With r2SCAN+SOC, we obtain for gamma-Ag2O4W in No. 227 a valence-band split-off energy of 0.081 eV, a SOC-induced valence-band spin splitting of 0.00 meV, a valence-band spin-splitting strength αv of 0.00 eV Å, a CB spin splitting of 0.00 meV and a CB spin-splitting coefficient α of 0.00 eV Å. With r2SCAN+SOC, we obtain for SrFeNiP2 in I-4m2 a magneto-crystalline anisotropy energy density K_MCA of -0.15 MJ/m³ and a magneto-crystalline anisotropy energy E_MCA of -0.081 meV per magnetic atom. With r2SCAN meta-GGA, we obtain for La3Rh4Ga4 in I-43m a calculated band gap Eg of 0.00 eV. With r2SCAN meta-GGA, we obtain for FePd14Pt in No. 38 a magnitude of the Fe spin magnetic moment with spin-orbit coupling of 3.60 μ_B, a magnitude of the Pt spin magnetic moment with spin-orbit coupling of 0.45 μ_B and a net spin moment with SOC of 8.64 μB per formula unit. With r2SCAN meta-GGA, we obtain for CCdFKO3 in No. 188 a compression modulus of 50 GPa. With r2SCAN meta-GGA, we obtain for Cs2O6PtTl2 in No. 12 a stiffness matrix element C11 of 153 GPa, a stiffness matrix element C12 of 76.9 GPa, a stiffness matrix element C13 of 30.3 GPa, a stiffness matrix element C22 of 154 GPa, a stiffness matrix element C23 of 29.4 GPa and a stiffness matrix element C33 of 102 GPa. With r2SCAN meta-GGA, we obtain for Ba(BrO3)2·H2O in C2/c a stiffness matrix element C46 of -0.8 GPa. With r2SCAN meta-GGA, we obtain for Fe3Ni in Fm-3m an imaginary part of the dielectric constant due to interband transitions at 3 eV of 13 and an imaginary part of the dielectric constant due to interband transitions at 5 eV of 6.0.